DFT results

With HSE06 ΔSCF on r2SCAN+rVV10 geometries, we obtain for a C atom (in C4H10AlO; bonded to 3 H and Al) of reacted AlMe2(OiPr) (split into C4H10AlClO (with Cl from the slab, with no bond to the surface) and CH3 (on Si)) on Si(100)-(2×1) with the dangling bond of every dimer atom saturated by one Cl (coverage = 0.85/nm2) (remark: its lab check passed, but had no case like this; other products may be lower) a BE(C 1s) relative to E_vac of the surface prior to adsorption (single-line experimental calibration) of 289.05 eV.
With r2SCAN meta-GGA, we obtain for the O–vacancy pair moving on the N sublattice in θ-tantalum mononitride (path: the lowest for long-range travel within one plane) (remark: a rival form or path lies close; a doubtful electronic state; not checked against measurements) a lowest eigenvalue of the saddle-point elastic dipole tensor relative to the orientation-averaged ground state (positive for lattice expansion) of -0.1 eV, a middle eigenvalue of ΔP = P_saddle − ⟨P_ground state⟩, with ⟨ ⟩ the average over orientations (positive for lattice expansion) of 6.2 eV and a largest principal value of the saddle-point elastic dipole tensor relative to the orientationally averaged ground-state dipole tensor (positive for lattice expansion) of 11.5 eV.
Calculations on the transition state of the gas-phase reaction HfCl4 + cyclo[OSiH2OSiH2OSiH2OSiH2] → Hf(OSiH2OSiH2OSiH2OSiH2Cl)Cl3 (singlet path; second reactant: a molecular model of a siloxane ring of four Si; surface modeled: silica) with ωB97X-D3(BJ) (remark: another of the model's groups binds in the highest saddle, which may lie too low) yield a length of the forming Si–Cl bond of 2.21 Å and a MBO of the forming Si–Cl bond of 0.86.
With ωB97M-V//r2SCAN+rVV10, we obtain for the reaction [C2H3O2]* + MoO2Cl2 → Cl* + [C2H3O2]MoO2Cl at a full inhibitor layer of acetic acid (bound by AcOH + OH* → C2H3O2* + H2O; 3.4 per nm²), less one molecule per cell, on a-SiO2 with an OH site density of 4.1 sites/nm² (A = 1.45 nm² per cell) (remark: not checked against measurements; one patch of a glass that a learned potential made; the slab has a lower form) an ETS relative to the separated reactants of 0.69 eV, an activation energy from the adsorbed state of 1.55 eV, a reaction energy from the separated reactants to the adsorbed products of -0.74 eV and a reaction energy to the fully separated products, referenced to the separated reactants of 0.30 eV.
With r2SCAN+rVV10, we obtain for one Ni atom on suspended single-layer 1H-WSe2 with a vacancy cluster of one W plus its six nearest-neighbour Se atoms (remark: this method missed its lab check; the empty opening is metastable) a maximum binding energy over all sites, relative to the free atom (positive = bound) of 5.08 eV, an energy at the most stable site relative to bulk Ni of -0.23 eV and an energy at the most stable site relative to an adatom on the pristine sheet of -2.48 eV.
Calculations on an O atom (neighbours Zn at 1.97 Å (which has 4 O), In at 2.12 Å (6 O), In at 2.20 Å (4 O), In at 2.39 Å (6 O); 3.05 Å from the defect) at an O vacancy (charge +1; the missing O was bonded to 2 In and 1 Zn; nearest metals In at 1.6 Å, Zn at 2.1 Å, In at 2.5 Å, In at 2.6 Å and Zn at 2.7 Å) in a-In-Zn-O (cation ratio In:Zn = 5:1) with r2SCAN meta-GGA (remark: not checked against measurements; a learned potential made the glass; it may ionize in a larger cell; this form is never the stable one in HSE06) yield a ¹⁷O isotropic hfcc of -56.9 MHz, an oxygen-17 principal hyperfine parameter A of smallest magnitude of -43.8 MHz, an intermediate-magnitude ¹⁷O A-tensor principal component of -44.0 MHz and a ¹⁷O hyperfine principal value (largest in magnitude) of -82.9 MHz.
With r2SCAN meta-GGA, we obtain for an O atom (bonded to 2 In, 1 Ga and 1 Zn; 3.72 Å from the defect) at interstitial H (charge +1; as a hydroxyl; nearest metals Zn at 2.4 Å, Zn at 2.6 Å, In at 2.7 Å, Ga at 3.0 Å and In at 3.0 Å) in InGaZnO4 (amorphous, quench rate = 270 K/ps) (remark: such values missed their lab check; a learned potential made the glass; includes a lasting rearrangement of the glass) a ¹⁷O quadrupolar coupling constant C_Q of 1.84 MHz and a quadrupolar asymmetry parameter ηQ of 0.77.
With transition-state theory on optB88-vdW//r2SCAN+rVV10, we obtain for the reaction SnCl4 → SnCl3* + Cl* on a-Al2O3 with an OH site density of 7.2 sites/nm² (lateral cell area 1.11 nm², under 10 Pa of gas) (remark: r2SCAN+rVV10 missed its lab check on sticking probabilities; one patch of a glass that a learned potential made; other bonds change too; the slab has a lower form; with estimated vibrations) a log10 of the forward rate constant from the adsorbed state (s⁻¹) at 250 °C of 6.6.
With PBEsol + Landauer transport, we obtain for Co at the Σ5 (210)[001] symmetric tilt grain boundary in fcc Ir (substituting for Ir, 6.05 solute atoms per nm²) (remark: the same calculation in r2SCAN missed its lab check on pure metals' clean boundaries; the functionals differ widely on the added resistance; what a magnetic solute adds depends strongly on the functional; may not be converged) a spin-resolved specific resistance (spin up) of 1.37 fΩ m² and a RA of the spin-down channel alone of 1.17 fΩ m².
With DFT-LDA, we obtain for N-doped Pca2₁ ZrO2 with N substituting on 3.12% of the anion sublattice and compensating O vacancies on 1.56% of O sites (single-domain (111)-oriented film, +2% biaxial strain, Zr32O61N2 supercell, axis 1 along the long axis, axis 3 along the polarization referenced to fluorite) (remark: not checked against measurements) an e33 of -1.23 C m⁻², an e31 of -1.25 C m⁻², an e32 of -1.53 C m⁻², an e15 of -0.16 C m⁻² and an e24 of 0.84 C m⁻².
With scalar-relativistic r2SCAN, we obtain for an isolated pair of neutral N and Ru atoms (lowest electronic state found, positive if the Ru end is positive) a μ(R = 1 Å) of -2.07 D, a μ(R = 1.1 Å) of -1.34 D, a μ(R = 1.2 Å) of -0.58 D, a μ(R = 1.3 Å) of 0.16 D and a μ(R = 1.4 Å) of 0.86 D.
With r2SCAN with HSE06 band edges, we obtain for interstitial Ni in tetragonal perovskite barium titanium oxide (remark: the perfect host is probably unstable at 0 K; a lower state may be missing; less sure for a partly filled d or f shell; the host's gap is unsure) a (3+/2+) level relative to the valence band maximum of 0.86 eV and a (3+/2+) level's depth below the conduction band minimum of 2.45 eV.